r2SCAN gives an O atom (bonded to 1 In, 1 Ga and 2 Zn; 3.19 Å from the defect) at an O vacancy (charge +2; the missing O was bonded to 2 Ga and 1 Zn; nearest metals Zn at 2.6 Å, Ga at 3.0 Å, Zn at 3.1 Å, Ga at 3.1 Å and In at 3.1 Å) in amorphous 1:1:4 indium-gallium-zinc oxide (remark: not checked against measurements; a learned potential made the glass; includes a lasting rearrangement of the glass; without the cell's charged background, about 0.2 eV higher per unit of positive charge; with the core hole its sign may differ) an initial-state contribution to the O 1s binding energy shift from the average over O atoms in the defect-free film of 0.80 eV and an initial-state oxygen 1s core-electron binding energy minus that of the same atom without the defect of 0.05 eV.
r2SCAN gives an O atom (bonded to 3 Ga; 3.67 Å from the defect) at an O vacancy holding one H (charge -1; as H on metal; the missing O was bonded to 1 In, 2 Ga and 1 Zn; nearest metals Ga at 1.8 Å, Ga at 2.1 Å, In at 2.3 Å, Zn at 2.4 Å and In at 3.7 Å) in am-InGaZnO4 (remark: not checked against measurements; a learned potential made the glass; metals trap two of the electrons, and in HSE06 such forms are almost never as stable as charge +1; without the cell's charged background, about 0.2 eV higher per unit of positive charge; with the core hole its sign may differ) an initial-state contribution to the O 1s binding energy shift from the average over O atoms in the defect-free film of 0.38 eV and an initial-state oxygen 1s core-electron binding energy minus that of the same atom without the defect of -0.08 eV.
rev-vdW-DF2//r²SCAN+rVV10 gives Ni(100) + 12.5 S/nm² (adsorbed on the bare surface) (0.96 nm² cell) (remark: a rebuilt layer, which a real surface needn't reach; its electronic state is in doubt; r2SCAN+rVV10 missed its lab check on level shifts; this coverage is unstable against its neighbours, or a lower structure was missed) a work function of 5.43 eV and a Δφ vs. the unmodified surface of 0.24 eV.
optB88-vdW//r²SCAN+rVV10 predicts that the reaction aniline → NHPh* + H* (by N-H scission) on hydroxylated (-111) surface of monoclinic HfO2 with terminal and bridging OH coverages of 2.3 and 2.3 nm⁻², respectively (1.31 nm² cell) (remark: not checked against measurements; the reference surface relaxed to a lower form; the surface rearranged as it relaxed) has a ΔE, separated reactants → adsorbed products, annealed surface of -0.92 eV.